Task: estimate the r2SCAN+rVV10 result for LiNiI4 (space group P2/m).
Answer: magnetization M 0.20 μB/atom

Q: What does DFT (LDA) give for Co4Ga3Ge (space group R3)?
A: The magnetization M is 0.00 μB/atom.

Task: estimate the LAK result for MnRh2In (space group P4/mmm) (+2% biaxial strain in the (001) plane, other dimensions held).
Answer: magnetization M 1.18 μB/atom

Q: What does DFT (LDA) give for MgMnFe2N (space group P4/mmm)?
A: The magnetization M is 0.76 μB/atom.